| crystal | space group | system | method | remark | result |
|---|---|---|---|---|---|
| tetragonal Mg$_{2}$YNi$_{2}$ intermetallic | I4/mmm | - | HSE06 | - | calculated bandgap energy 0.00 eV |
| orthorhombic MgNiO$_{2}$ (magnesium nickel oxide) | Pmmm | -4.5% uniaxial strain along [001] | HSE06 | - | maximum zone-centre phonon frequency ω$_{max}$ of the modelled cell 645.4 cm-1; largest atomic spin magnetic moment 1.676 Bohr magnetons; E(ε) − E(0) 21.55 meV per atom; tension-positive uniaxial stress -18.05 GPa |
| trigonal AlBN$_{2}$ | P3m1 | +4.5% shear strain between [11-20] and [1-100] | HSE06 | - | calculated lowest direct bandgap 6.316 eV |
| orthorhombic V$_{5}$Ir intermetallic | Cmmm | - | LDA (VWN) | - | near-Fermi-level density of states (DOS, window half-width ≈ 0.2 eV) 0.657 states/eV per atom |
| BaKAuF6 | C2 | - | r²SCAN | - | calculated density 4.690 g/cm^3; mean nearest-neighbour (NN) spacing 2.241 Å; a-axis lattice constant 7.570 Å; unit-cell parameter b 6.325 Å; lattice constant c 8.139 Å; conventional-cell β 117.7 degrees |
| trigonal ZrHfS$_{3}$Te | P3m1 | -1% biaxial strain in the (0001) plane | LDA | - | atomic volume 22.8 Å^3/atom |
| tetragonal MgAuZn$_{2}$Se$_{4}$ (magnesium gold zinc selenide) | I$\bar{4}$2m | +2.4% biaxial strain in the (001) plane | HSE06 | - | atomic volume 24.9 Å^3/atom |
| tetragonal GeSi$_{2}$ | I4$_{1}$/amd | +1% uniaxial strain along [100] | PBEsol | without LO-TO splitting | highest-frequency Γ mode without LO–TO splitting 482 cm-1 |
| MgCd4Te5 | I-4 | - | PBEsol | doubtful | direction-averaged optical dielectric constant 8.008; lattice thermal conductivity (κ$_{xx}$ + κ$_{yy}$ + κ$_{zz}$)/3 at 300 K 4.250 W/m·K; phonon thermal conductivity κ$_{ph}$ in the plane normal to c at 300 K 4.369 W/m·K; c-axis component of the lattice thermal conductivity tensor at 300 K 4.011 W/m·K; Tr(κ$_{L}$)/3 at 300 K with zero isotopic mass variance 4.306 W/m·K; n$_{avg}$ (long-wavelength limit, mean over directions) 2.830 |
| orthorhombic CaAu$_{2}$GeS$_{4}$ | I222 | - | HSE06 | - | compression modulus 15 GPa |
| tetragonal YTa$_{2}$Ni$_{2}$ intermetallic | I4/mmm | - | MACE-MPA-0 (machine-learned potential) | without LO-TO splitting | highest-frequency Γ mode without LO–TO splitting 185 cm-1 |
| monoclinic In$_{3}$PAsSb | Cm | - | GW (G0W0@HSE06) | - | calculated bandgap energy 0.49 eV |
| In2Ga4AlP7 | Imm2 | -1% uniaxial strain along [100] | r²SCAN | - | wavenumber of the lowest-lying optical phonon at the Brillouin zone centre (negative if imaginary) 53.01 cm-1; direction-averaged optical dielectric constant 9.155; n$_{avg}$ (long-wavelength limit, mean over directions) 3.026 |
| MgY2O4 | Imma | - | BEEF-vdW | - | E$_{form}$ -3.31 eV/atom |
| SnGeS4 | P21 | - | PET-MAD-S 1.6 (machine-learned potential) | - | E$_{form}$ -0.35 eV/atom |
| monoclinic BaMg$_{4}$O$_{5}$ (barium magnesium oxide) | C2/m | - | HSE06 | - | calculated lowest direct bandgap 4.318 eV |